formula	case	theory	remark	result
otherwise uncovered Si(001)-2×1 surface, one Ge atom buried just below the reacting site	reaction SiH2* → SiH* + H* (decomposition of an adsorbed fragment; the group's H moves to a surface Si atom that is bonded to its site) bridging neighbouring atoms of two dimers in one row (Si and Si), 2.36 nm² cell	RPBE//r²SCAN+rVV10	not checked against measurements	ΔEr to the product at the lowest-energy site found -0.48 eV
polar orthorhombic (Pca21) Hf0.5Zr0.5O2 with Ga on 6.25% of the cation sites and compensating vacancies on 1.56% of the O sites	(111) film at +2% biaxial strain, one quasi-random Hf15Zr15Ga2O63 cell, single domain, axis 1 the long one and 3 along the polarization as counted from fluorite	r²SCAN+rVV10	not checked against measurements; functionals disagree widely	piezoelectric stress constant e33 -1.42 C/m²
an isolated pair of neutral Sr and Zr atoms	lowest electronic state found, head-on collision, by centre-of-mass energy	scalar-relativistic LDA	not checked against measurements	r_min at 1000 eV 0.642 Å; r_min at 3000 eV 0.4611 Å
gaseous VO(NH2)3⁻	doublet, anion of: triamidooxovanadium	ωB97X-D3(BJ)	-	θ_max(N–V–O) 114 deg
CH₂C(CH)CH₂ on Si-terminated tetragonal WSi₂(112)	-	RPBE//rev-vdW-DF2	the same calculation in rev-vdW-DF2 missed its lab check	ΔE_form (ref. CH₄(g) and H₂(g)) 4.66 eV
a-TiO₂ with an OH site density of 4.1 sites/nm²	tricarbonyl(trimethylenemethane)ruthenium adsorbed on a full inhibitor layer of aniline (bound by aniline + OH* → C6H6N* + H2O; 2.7 per nm²), 1.46 nm² cell	rev-vdW-DF2//r²SCAN+rVV10	not checked against measurements; one patch of a glass that a learned potential made	molecular adsorption energy, E(surface + molecule) − E(surface) − E(molecule) -0.80 eV
sinoite (disilicon dinitride oxide)	V(N), net spin 0 μB at charge +3 and 1 μB at charge +2	DD-r²SCAN	the same atoms are lower as another defect; one charge is never the lowest (negative U); one vibration describes it poorly; such values missed their lab check	S (q = +3, from the q = +2 geometry) 49; effective phonon energy ħΩ in charge state +3, along the +3/+2 configuration coordinate 42 meV; S (q = +2, from the q = +3 geometry) 72; effective phonon energy ħΩ in charge state +2, along the +3/+2 configuration coordinate 38 meV; emission FWHM at 0 K for electron capture in charge state +3 0.53 eV
splitting of surface-bound CH₃C(CH₂)(CH₃)N into surface-bound CH₃C(CH₂)CH₃ and one nitrogen adatom on the molybdenum/silicon-terminated (110) face of tetragonal MoSi₂	-	harmonic transition-state theory on rev-vdW-DF2	this method missed its lab check on barriers	log10 of the forward rate coefficient in s⁻¹ at 200 °C 7.8; log10 of the forward rate coefficient in s⁻¹ at 300 °C 8.8; log10 of the forward rate coefficient in s⁻¹ at 400 °C 9.5; log₁₀(k_−1/s⁻¹), reverse step, per site with θ = 1 for each reacting adsorbate, T = 300 °C 5.7
HF-assisted hydrolysis of the Si–N bond in the silicon nitride cluster model Si(NH₂)₃-NHSiH₃ in aqueous solution	3 further explicit waters, etchant at 1 mol/L, associative path	LC-ωPBE-D3(BJ)/SMD//B3LYP-D4	this method missed its lab check	Gibbs free energy of association of the separated reactants into the reactant complex at 25 °C -7.3 kJ mol⁻¹; Gibbs free energy of the first transition state (Si-O bond formation) relative to the separated reactants at 25 °C 24.4 kJ mol⁻¹; ΔG for forming the first intermediate, an adduct, from the separate reactants at 25 °C 17.3 kJ mol⁻¹; G(INT2, adduct) − G(separated reactants) at 25 °C -8.9 kJ mol⁻¹; Gibbs free energy change at 25 °C from the isolated reactants to the third transition state (transfer of hydrogen) 10.0 kJ mol⁻¹; relative free energy ΔG of the adduct INT3 at 25 °C with the separated reactants as reference -28.8 kJ mol⁻¹
reaction 3/2 RuSi(s) + SiH3Cl(g) → 3/4 Ru2Si3(s) + 1/4 SiCl4(g) + 3/2 H2(g)	-	optB88-vdW//rev-vdW-DF2	not checked against measurements	electronic energy of reaction -0.64 eV; reaction free energy ΔG(T = 200 °C, pi = 1 bar for each gas) -0.95 eV; reaction free energy ΔG(T = 300 °C, pi = 1 bar for each gas) -1.00 eV; reaction free energy ΔG(T = 400 °C, pi = 1 bar for each gas) -1.06 eV
the gas-phase dissociative electron attachment e⁻ + Hf(vinyl)(OMe)3 → Hf(vinyl)(OMe)2⁻ + OCH3	-	r²SCAN-D4//ωB97X-D3(BJ)	not checked against measurements	reaction threshold energy from thermochemistry at 0 K 4.90 eV
the reaction TiI4* → TiI3* + I* on N/Ti-terminated TiN(100)	-	harmonic transition-state theory on r²SCAN+rVV10//rev-vdW-DF2	the same calculation in rev-vdW-DF2 missed its lab check on barriers; an adsorbed state has a lower form, perhaps behind a barrier; DFT didn't follow the whole path	log10 of the forward rate coefficient in s⁻¹ at 200 °C 11.7; log10 of the forward rate coefficient in s⁻¹ at 300 °C 11.8; log10 of the forward rate coefficient in s⁻¹ at 400 °C 11.8